SbTe₅ [P2/m], +2% (001) biaxial strain / HSE / calculated band gap: 0.00 eV